According to r2SCAN+rVV10, ZrS2IBr [P-1] has an electric field gradient V_zz at Zr of 1.56 ×10²¹ V/m², an EFG asymmetry (Zr) of 0.83, an absolute value of the nuclear quadrupole coupling constant of zirconium of 6.65 MHz, a max. NQR freq. (Zr) of 1.81 MHz, an electric field gradient V_zz at I of -27.4 ×10²¹ V/m² and an EFG asymmetry (I) of 0.61.

At the r2SCAN level, monoclinic Y6BSe3S2 [C2/m, no. 12] shows an electric field gradient V_zz at B of -0.04 ×10²¹ V/m², an EFG asymmetry (B) of 0.39, an absolute value of the nuclear quadrupole coupling constant of boron of 0.041 MHz, a max. NQR freq. (B) of 0.021 MHz, an electric field gradient V_zz at S of -0.29 ×10²¹ V/m² and an EFG asymmetry (S) of 0.12.

According to r2SCAN, Y2MnZnC [P4/mmm] has an electric field gradient V_zz at Y of -17.4 ×10²¹ V/m², an EFG asymmetry (Y) of 0.24, an electric field gradient V_zz at Mn of -17.8 ×10²¹ V/m², an EFG asymmetry (Mn) of 0.00, an absolute value of the nuclear quadrupole coupling constant of manganese of 142 MHz and a max. NQR freq. (Mn) of 42.6 MHz.

According to r2SCAN, tetragonal Mn3Rh4Ge [I4/mmm, no. 139] has an electric field gradient V_zz at Rh of 1.04 ×10²¹ V/m², an EFG asymmetry (Rh) of 0.01, an electric field gradient V_zz at Ge of 0.57 ×10²¹ V/m², an EFG asymmetry (Ge) of 0.00, an absolute value of the nuclear quadrupole coupling constant of germanium of 2.69 MHz and a max. NQR freq. (Ge) of 0.448 MHz.

At the r2SCAN level, orthorhombic RbSr2F6 [Fmmm, no. 69] shows an electric field gradient V_zz at Rb of -6.99 ×10²¹ V/m², an EFG asymmetry (Rb) of 0.31, an absolute value of the nuclear quadrupole coupling constant of rubidium of 22.6 MHz, a max. NQR freq. (Rb) of 11.5 MHz, an electric field gradient V_zz at Sr of 2.21 ×10²¹ V/m² and an EFG asymmetry (Sr) of 0.97.

At the r2SCAN+rVV10 level, monoclinic Rb3Ac2ScS6 [C2/m, no. 12] shows an electric field gradient V_zz at Sc of 0.19 ×10²¹ V/m², an EFG asymmetry (Sc) of 0.03, an absolute value of the nuclear quadrupole coupling constant of scandium of 1.01 MHz, a max. NQR freq. (Sc) of 0.217 MHz, an electric field gradient V_zz at Ac of 19.2 ×10²¹ V/m² and an EFG asymmetry (Ac) of 0.01.

At the r2SCAN level, tetragonal VCr3Al2 [P4mm, no. 99] shows an electric field gradient V_zz at V of 2.12 ×10²¹ V/m², an EFG asymmetry (V) of 0.00, an absolute value of the nuclear quadrupole coupling constant of vanadium of 2.67 MHz and a max. NQR freq. (V) of 0.572 MHz.

According to r2SCAN+U+rVV10, trigonal K3CaMn2Cl9 [P-3m1, no. 164] has an electric field gradient V_zz at Ca of -0.39 ×10²¹ V/m², an EFG asymmetry (Ca) of 0.00, an absolute value of the nuclear quadrupole coupling constant of calcium of 0.381 MHz, a max. NQR freq. (Ca) of 0.082 MHz, an electric field gradient V_zz at Mn of 0.127 ×10²¹ V/m² and an EFG asymmetry (Mn) of 0.00.